First-principles data

Q: What does PET-OMat-S (machine-learned potential) give for orthorhombic Ni2Sc7Te2 (space group Imm2, no. 44)?
A: The mean atomic volume is 22 Å³ per atom.

Task: estimate the GGA-PBEsol result for monoclinic SbTeSe3 (space group P2_1/m, no. 11) (at a pressure of 6 GPa).
Answer: mean atomic volume 24 Å³ per atom

Q: What does rSCAN give for hexagonal SrNaSb (space group P6_3/mmc, no. 194) (+1% strain applied along the [1-100] axis)?
A: The energy relative to the unstrained structure is 0.074 meV/atom and the uniaxial stress (tension positive) is 0.086 GPa.

Q: What does DFT-LDA give for C10H6Cl2N2S2 (space group P-1) (at 2 GPa)?
A: The computed minimum direct band gap is 2.347 eV.

Q: What does r2SCAN meta-GGA give for trigonal Cr3W3C2N4 (space group P3m1, no. 156)?
A: The magnetic moment per atom is 0.6 μB/atom.

Q: What does GGA-PBEsol give for orthorhombic AuCs2P (space group Cmcm, no. 63)?
A: The directional harmonic mean hole mass ⟨1/m_h*⟩⁻¹ is 0.698 m_e, the Voigt–Reuss–Hill shear modulus is 6.47 GPa, the Hill-averaged Young's modulus is 17.48 GPa, the Poisson's ratio (Voigt–Reuss–Hill average) is 0.351 and the longitudinal sound velocity v_l (polycrystalline) is 2.145 km s⁻¹.

Task: estimate the rVV10 result for C20H28I2O4 (space group P21/c).
Answer: lowest zone-centre optic mode frequency (negative when imaginary) 20.68 1/cm

Task: estimate the GGA-PBEsol result for K2PtI3Br (space group Amm2).
Answer: conduction-band effective mass 0.55 m_e

Task: estimate the GGA-PBEsol result for tetragonal AgRaSH (space group P4/nmm, no. 129).
Answer: total (electronic + ionic) dielectric constant 16

Q: What does DFT-LDA give for monoclinic C3H9ClSi (space group P2_1/m, no. 11) (applied [001]–[010] shear of +5.4%)?
A: The conduction-band effective mass is 0.55 m_e.

Q: What does MS0 give for trigonal Cd6Cs3Rb3AsP5 (space group P31m, no. 157)?
A: The computed band gap E_g is 0.5 eV.

Q: What does r²SCAN+rVV10 give for Li2SrPH (space group Cmcm)?
A: The directional harmonic mean hole mass ⟨1/m_h*⟩⁻¹ is 0.472 m_e.

Q: What does PBEsol+D3 give for tetragonal CO2 (carbon dioxide) (space group P4_2/mnm, no. 136) (at a pressure of 4 GPa)?
A: The lowest zone-centre optic mode frequency (negative when imaginary) is 152.3 1/cm.

Task: estimate the HSE06 hybrid DFT result for tetragonal Cu4ScAs2 (space group P4_2/mnm, no. 136) (remark: doubtful: it includes the strain energy of another functional's geometry).
Answer: formation energy -0.5 eV atom⁻¹

Task: estimate the AM05 result for InGa3P2As2 (space group P3m1).
Answer: formation energy -0.3 eV atom⁻¹

Task: estimate the GGA-PBEsol result for trigonal ordered LiTaSe0.5S1.5 (space group P3m1, no. 156).
Answer: conduction-band effective mass 0.46 m_e